Simulation summary

Task: estimate the PBEsol result for Ti4InN2S [P-6m2, no. 187] (remark: without LO-TO splitting).
Answer: highest-frequency Γ mode without LO–TO splitting 592 cm-1

Task: estimate the LDA result for Ni6InSb [P4/mmm, no. 123] (remark: doubtful: it includes the strain energy of another functional's geometry).
Answer: formation energy from the elements -0.16 eV atom⁻¹

Task: estimate the WC result for CdBiSeS [R3m, no. 160].
Answer: V/N 24.5 A^3/atom

Task: estimate the HSE06 result for RaAgSF [P4/nmm, no. 129] (-1.5% uniaxial strain along [001]).
Answer: a-axis lattice constant 4.362 Å, unit-cell edge length c 9.405 Å, theoretical density 7.144 g cm⁻³, nearest-neighbor distance averaged over all atoms 2.699 Å, smallest first-neighbour distance of fluorine 2.710 Å and longest F bond length in the first coordination shell 3.084 Å

Q: What does HLE17 give for Sn2Sb2O7 [C2/m]?
A: The N(E) within ~0.4 eV of EF is 0.183 states/eV per atom.

Task: estimate the MACE-MPA-0 (machine-learned potential) result for Sc2FeIr2CoAl2 [P-4m2] (remark: without LO-TO splitting).
Answer: highest-frequency Γ mode without LO–TO splitting 317 cm-1

Q: What does PBEsol give for W3Mo2Ru3 [Pm, no. 6] (at 10 GPa)?
A: The V/N is 14.4 A^3/atom.

Q: What does MS-PBEl give for rock-salt neptunium phosphide?
A: The total magnetic moment per atom is 1.87 μB per atom.

Task: estimate the MS0 result for AgBiTe2 [P4/mmm].
Answer: formation energy from the elements -0.04 eV atom⁻¹

Q: What does LAK give for BaVO3 [Pm-3m, no. 221] (-3% uniaxial strain along [111]) (remark: doubtful)?
A: The largest on-site spin moment is 1.056 μ_B.

In the lab, unstrained Fe (γ, Fm-3m) shows an ordered moment of 0.7 μB (for Fe, neutron diffraction).
Q: What does r2SCAN give for γ-elemental iron (-1.5% uniaxial strain along [110])?
A: The N(E) within ~0.2 eV of EF is 0.805 states/eV per atom, the Fermi velocity averaged over the Fermi surface is 4.530 10⁵ m/s, the spin polarization near EF is -66.95 %, the largest on-site spin moment is 2.835 μ_B, the strain energy per atom is -18.56 meV per atom and the applied uniaxial stress (σ > 0 for tension) is 7.199 GPa.

Q: What does PBEsol give for Cr2Pd3Pt3 [Fmmm, no. 69] (spins ferromagnetic)?
A: The total magnetic moment per atom is 0.64 μB per atom.